Calculated properties

r2SCAN+D3(BJ) gives the monoclinic GaIn₂YN₄ (010) surface (Cm) (7.1 Å slab) a conduction band minimum below the vacuum level of 3.40 eV.

PBE predicts that a sheet of BAs (P63/mmc) (2 layers) has a conduction band minimum below the vacuum level of 4.56 eV.

PBE gives the orthorhombic perovskite scandium aluminate (001) surface (7.4 Å slab) a conduction band minimum below the vacuum level of 2.87 eV.

r²SCAN gives the (11-20) surface of wurtzite AlSb (P63mc) (8.7 Å film) a conduction band minimum below the vacuum level of 3.79 eV. In experiments on AlSb (F-43m), the electron affinity is 3.64 eV.

r²SCAN predicts that a sheet of GeBi2Te4 (R3m) (1 layer) (remark: doubtful) has a conduction band minimum below the vacuum level of 4.11 eV.

HSE06@PBE gives the trigonal lutetium fluoride (101̄0) surface (P3̄m1) (13.4 Å slab) a conduction band minimum below the vacuum level of 1.73 eV.

PBEsol predicts that the (010) surface of alpha-HGaO2 (Pnma) (6.0 Å film) has a conduction band minimum below the vacuum level of 4.47 eV.

PBEsol gives a sheet of WSeTe (remark: doubtful) a conduction band minimum below the vacuum level of 3.86 eV.

optB86b-vdW gives a sheet of ZrSnS4 (P2/m) (4 layers) a conduction band minimum below the vacuum level of 6.56 eV.

PBEsol gives the orthorhombic GaIn₂PAs₂ (010) surface (Imm2) (4.2 Å slab) a conduction band minimum below the vacuum level of 4.01 eV.

PBE+D3 gives a sheet of monoclinic Sn₄S₇Se (Cm) (layer count 2) (remark: doubtful) a conduction band minimum below the vacuum level of 5.62 eV.

r²SCAN predicts that the trigonal HgCdTe₂ (112̄0) surface (P3m1) (6.9 Å slab) has a conduction band minimum below the vacuum level of 3.80 eV.